DFT results

## post-perovskite MgGeO3 (Cmcm)
py-sc-fermi, on r2SCAN's energies with HSE06's band edges results
log₁₀(ne/cm⁻³) at 300 K: 11.7
E_CBM − EF (T = 300 K): 0.41 eV
log10 of the dissolved n-type dopant concentration (atoms/cm³): 20.7

## CaGeO3 (Cmcm), put: donor, on: cation, density: 20, kelvin: 300, level: hse06-edges
py-sc-fermi, on r2SCAN's energies with HSE06's band edges results
log₁₀(ne/cm⁻³) at 300 K: 7.8
E_CBM − EF (T = 300 K): 0.66 eV